Crystal; Symmetry; Method; Result
Ag3Mg2F7; I4/mmm; r2SCAN meta-GGA; "gap slope with pressure -0.5 meV/GPa; calculated gap slope with log volume 0.04 eV; calculated least direct gap slope with log volume -0.32 eV; hydrostatic bulk modulus 85.0 GPa"
La2MnCrO6; P-1; r2SCAN+U; "bulk over shear modulus 2.03; longitudinal sound speed 6.47 km/s; transverse sound speed 3.53 km/s; mean sound speed 3.94 km/s; Debye temperature 511 K; minimum lattice thermal conductivity 1.4 W/(m K)"
Sc2Rh2Au; P4/mbm; r2SCAN meta-GGA; "interband ε2 (0.5 eV) 72; interband ε2 (0.75 eV) 46; interband ε2 (1 eV) 36; interband ε2 (1.25 eV) 32; interband ε2 (1.5 eV) 28; interband ε2 (2 eV) 20"
BaAgZnIn2; Imm2; r2SCAN meta-GGA; formation energy -0.36 eV/atom
ZnGa4; P4/mmm; r2SCAN meta-GGA; "colour CIELAB (L*) 93; colour CIELAB (a*) -1; colour CIELAB (b*) 2; colour CIELAB (C*) 2"
AgZn2WO6; C2/m; r2SCAN meta-GGA; "shear modulus 47.6 GPa; Young's modulus 127 GPa; Poisson ratio 0.33; density 7.09 g/cm³; hydrostatic bulk modulus 112 GPa; universal anisotropy index 2.1"
Sc2Pd9Pt; P4/mmm; r2SCAN meta-GGA; "electrons per atom (filled shells, Sc 3d) 1.7; band centre from the Fermi level (filled shells, Sc 3d) -2.69 eV; electrons per atom (filled shells, Pd 4d) 9.3; band centre from the Fermi level (filled shells, Pd 4d) -2.71 eV; electrons per atom (filled shells, Pt 5d) 9.0; band centre from the Fermi level (filled shells, Pt 5d) -2.65 eV"
Ni6RhPt; P4/mmm; r2SCAN meta-GGA; "magnetisation 0.78 T; spin polarisation at Fermi level -76 %"
Ca12AuZn6; Im-3; r2SCAN meta-GGA; net spin moment (with spin-orbit coupling) 0.18 μB per formula unit
TaO(PO4); Pnma; r2SCAN meta-GGA; "electron mass (along b) 0.36 m_e; electron mass (along c) 13 m_e; electron mass (along a) 21 m_e"
Sr3CuTe2O9; P-3m1; r2SCAN meta-GGA; formation energy -1.95 eV/atom
Ca2ScIrO6; C2/m; r2SCAN meta-GGA; volume 12.0 Å³/atom